DFT results

Crystal & Space group & Case & Functional & ρ$_{res}$ [uOhm cm] & Specific residual resistivity of the defects ρ$_{0}$/c [μΩ cm per % of sites] \\
\hline
Ir & Fm$\bar{3}$m, no. 225 & random distribution of Sb on the Ir sublattice, 12.0 defects per 100 lattice sites, static lattice, directionally averaged & LDA + Kubo-Greenwood on PBEsol geometries & 56.9 & 4.7 \\